Calculated properties

Formula, Case, Method, Remark, Result
amorphous SiO2 surface with 4.1 OH nm⁻², "etch step (*O)3Si(OH) + HF(g) + H2O(g) → (*O)2SiF(OH) + *OH + H2O(g) (HF breaking the Si-O back bond, with H2O as the proton's relay), at a site where one Si atom starts bonded to O at 1.60, O at 1.63, O at 1.64, O at 1.64 Å, 1.45 nm² cell", ωB97M-V//r2SCAN+rVV10 with a CCSD(T) cluster correction, "not checked against measurements; one patch of a glass that a learned potential made; one site of one small amorphous model; the surface is metastable, as it has a lower form", "coadsorption energy of the two molecules before reaction (negative = bound) -1.17 eV; reaction energy ΔE = E(separated products) − E(separated reactants) 0.09 eV; energy of the adsorbed products relative to the separated reactants, before desorption -0.60 eV"
Ge(110) surface with each topmost Ge atom bonded to one H atom, "etch step (*Ge)Ge(OH)3 + H2O(g) + NH3(g) → *GeH + Ge(OH)4(g) + NH3(g) (H2O breaking the last Ge-Ge back bond, with NH3 as the proton's relay; once the site has reacted with 2 H2O), 1.36 nm² cell", r2SCAN+rVV10, not checked against measurements, coadsorption energy E_coads of both reactant molecules (negative = bound) -1.02 eV